Simulation summary

Task: estimate the r2SCAN+rVV10 result for bis(ethylcyclopentadienyl)ruthenium adsorbed on a full inhibitor layer of pyridine (bound by pyridine → pyridine*; 2.5 per nm²), less one molecule per cell, on bare ruthenium(0001) (supercell area of 1.57 nm²) (remark: not checked against measurements).
Answer: molecular adsorption energy (negative if bound) -1.27 eV

Task: estimate the rev-vdW-DF2//r2SCAN+rVV10 result for WCl5 adsorbed on amorphous HfO2 with 6.7 OH/nm² (supercell area of 1.19 nm²) (remark: not checked against measurements; includes a rearrangement of the surface; one patch of a glass that a learned potential made).
Answer: molecular adsorption energy (negative if bound) -2.57 eV

Q: What does optB88-vdW//r2SCAN+rVV10 give for bis(cyclopentadienyl)ruthenium adsorbed on a full inhibitor layer of trimethoxy(propyl)silane (bound by Si(nPr)(OMe)3 → SiC5H13O2* + CH3O*; 1.7 per nm²) on TiN (100), bare (supercell area of 1.78 nm²) (remark: not checked against measurements)?
A: The molecular adsorption energy (negative if bound) is -0.61 eV.

Q: What does r2SCAN+rVV10 give for MoCl5 adsorbed on a full inhibitor layer of butylphosphonic acid (bound by BuPO3H2 + OH* → PC4H10O3* + H2O; 4.7 per nm²), less one molecule per cell, on amorphous Ta2O5 with 4.7 OH/nm² (supercell area of 1.27 nm²) (remark: not checked against measurements; includes a rearrangement of the surface; one patch of a glass that a learned potential made; the reference layer relaxed to a lower form; the slab has a lower form)?
A: The molecular adsorption energy (negative if bound) is -1.28 eV.

Task: estimate the ωB97M-V//r2SCAN+rVV10 result for tricarbonyl(trimethylenemethane)ruthenium adsorbed on a full inhibitor layer of (tert-butyl)(dimethylamino)dimethylsilane (bound by SiMe2(tBu)(NMe2) + H* → SiC6H15* + C2H7N; 2.1 per nm²) on amorphous SiO2 with 4.1 OH/nm² (supercell area of 1.45 nm²) (remark: not checked against measurements; one patch of a glass that a learned potential made; the slab has a lower form).
Answer: molecular adsorption energy (negative if bound) -0.74 eV

Q: What does HSE06-D3(BJ)//r2SCAN+rVV10 give for H2 adsorbed on amorphous Si3N4 with 4.3 NH2 and 4.3 NH per nm², carrying the product of N-H* + RuCp2 → N-Ru(C5H5)* + CpH (supercell area of 1.16 nm²) (remark: not checked against measurements; one patch of a glass that a learned potential made; the reference surface relaxed to a lower form; the slab has a lower form)?
A: The molecular adsorption energy (negative if bound) is -0.11 eV.

Q: What does HSE06-D3(BJ)//r2SCAN+rVV10 give for tetrakis(dimethylamido)hafnium adsorbed on a full inhibitor layer of ethanol (bound by EtOH + OH* → C2H5O* + H2O; 4.1 per nm²), less one molecule per cell, on amorphous TiO2 with 4.1 OH/nm² (supercell area of 1.46 nm²) (remark: not checked against measurements; one patch of a glass that a learned potential made)?
A: The molecular adsorption energy (negative if bound) is -1.75 eV.

Task: estimate the optB88-vdW//r2SCAN+rVV10 result for Ge2H6 adsorbed on Si0.5Ge0.5(100)-(2×1), with one H on each dimer atom (1.22 nm² cell) (remark: not checked against measurements; one random arrangement of the alloy).
Answer: molecular adsorption energy (negative if bound) -0.46 eV

Q: What does RPBE//r2SCAN+rVV10 give for tricarbonyl(2,3-dimethylbutadiene)ruthenium adsorbed on bare tungsten(110) (supercell area of 1.13 nm²) (remark: not checked against measurements)?
A: The molecular adsorption energy (negative if bound) is -2.42 eV.

Task: estimate the optB88-vdW//r2SCAN+rVV10 result for (cyclopentadienyl)tris(dimethylamido)hafnium adsorbed on a full inhibitor layer of acetylacetone (enol) (bound by Hacac → C5H7O2* + ½ H2; 2.7 per nm²), less one molecule per cell, on bare copper(111) (supercell area of 1.48 nm²) (remark: not checked against measurements).
Answer: molecular adsorption energy (negative if bound) -1.31 eV

Task: estimate the HSE06-D3(BJ)//r2SCAN+rVV10 result for acetylacetone (enol) adsorbed on Si(100) (2×1) reconstructed surface with every dimer atom capped by one H (supercell area of 1.18 nm²) (remark: not checked against measurements).
Answer: molecular adsorption energy (negative if bound) -0.43 eV

Q: What does rev-vdW-DF2//r2SCAN+rVV10 give for tricarbonyl(trimethylenemethane)ruthenium adsorbed on a full inhibitor layer of butylphosphonic acid (bound by BuPO3H2 + OH* → PC4H10O3* + H2O; 4.5 per nm²) on hydroxylated monoclinic ZrO2(-111), with 4.5 bridging OH per nm² (1.33 nm² cell) (remark: not checked against measurements; the reference layer relaxed to a lower form)?
A: The molecular adsorption energy (negative if bound) is -0.51 eV.

Q: What does rev-vdW-DF2//r2SCAN+rVV10 give for tricarbonyl(cycloheptatriene)molybdenum adsorbed on a full inhibitor layer of ethanol (bound by EtOH → C2H5O* + ½ H2; 5.9 per nm²) on bare molybdenum(110) (supercell area of 1.54 nm²) (remark: not checked against measurements; it binds more strongly between the inhibitors)?
A: The molecular adsorption energy (negative if bound) is -0.51 eV.

Task: estimate the HSE06-D3(BJ)//r2SCAN+rVV10 result for bis(cyclopentadienyl)ruthenium adsorbed on Cu2O(100) slab with 5.6 bridge-bonded OH per nm² (native Cu oxide model) (supercell area of 1.43 nm²) (remark: not checked against measurements).
Answer: molecular adsorption energy (negative if bound) -0.94 eV

Q: What does r2SCAN+rVV10 give for tetrakis(ethylmethylamido)hafnium adsorbed on bare C54-TiSi2(001) (1.57 nm² cell) (remark: not checked against measurements; includes a rearrangement of the surface; the slab has a lower form)?
A: The molecular adsorption energy (negative if bound) is -3.25 eV.

Q: What does optB88-vdW//r2SCAN+rVV10 give for MoO2Cl2 adsorbed on OH-terminated 4H-SiC(0001) (one OH per surface Si atom) (supercell area of 0.98 nm²) (remark: not checked against measurements; on the hexagonally stacked one of this polytype's two terraces)?
A: The molecular adsorption energy (negative if bound) is -0.48 eV.